## MoSbCl8 (space group Immm)
r2SCAN+U+rVV10 results
largest atomic moment: 1.37 μB
magnetisation: 0.00 T
lead of parallel spins over the best other order: -43.3 meV per magnetic atom

## Fe2Ca2SbO8 (space group C2)
r2SCAN results
density: 4.50 g/cm³
energy above competing phases: 58 meV/atom
cohesive energy: 5.12 eV/atom

## U2O6H (space group C2/m)
r2SCAN+U results
formation energy: -2.90 eV/atom

## Lu2CCl2 (space group P-3m1)
HSE06 results
volume: 22.6 Å³/atom

## Sn2Ir (space group Fm-3m)
r2SCAN results
magnetic moment: 0.00 μB/atom

## Li2ZnTiO4 (space group I-4)
DD-r2SCANH with spin-orbit coupling results
excess of the least direct gap over the band gap by DD-r2SCANH: 0.57 eV

## Eu2Pt2In (space group C2/c)
r2SCAN results
largest atomic moment: 6.78 μB
magnetisation: 1.37 T
size of the spin polarisation at Fermi level: 53 %
lead of parallel spins over the best other order: 12 meV per magnetic atom

## GaTaOs2 (space group Fm-3m)
r2SCAN results
formation energy: -0.39 eV/atom

## ThGeO4 (space group I41/amd)
PBE results
density: 6.95 g/cm³
energy above competing phases: -32 meV/atom
cohesive energy: 6.52 eV/atom
lab value: density 7.08 g/cm³ (zircon (β), directly measured density)

## TiCrOBr7 (space group Fmm2)
PBE results
volume: 49.0 Å³/atom

## Cu2LaO4 (space group I41/a)
PBE results
density: 6.33 g/cm³
energy above competing phases: -12 meV/atom
cohesive energy: 5.02 eV/atom
states at Fermi level: 0.13 per eV per atom

## InPdCa (space group P-62m)
r2SCAN results
volume: 22.5 Å³/atom

## NiCs2As2 (space group Cmcm)
HSE06 results
calculated least direct gap: 1.94 eV

## zavaritskite (BiOF) (space group P4/nmm)
r2SCAN+D4 results
formation energy: -1.99 eV/atom

## U2CsSe6 (space group Immm)
r2SCAN results
volume: 29.9 Å³/atom

## Li2TlAgF6 (space group R-3)
r2SCAN results
largest atomic moment: 0.90 μB
magnetisation: 0.00 T
lead of parallel spins over the best other order: -13 meV per magnetic atom